Simulation summary

Mg₂Zn₅Te₇ (R3m, No. 160); r2SCAN meta-GGA; lowest optical phonon frequency at Γ (imaginary shown as negative) 20.90 cm^-1; κl,avg (300 K) 9.554 W/m·K; phonon thermal conductivity perpendicular to the c-axis at 300 K 10.47 W/m·K; directionally averaged lattice thermal conductivity at 300 K without isotope scattering 9.888 W/m·K
BeCd₄S₂Se₃ (R3m, No. 160); HSE06 hybrid DFT; calculated min. direct gap 1.682 eV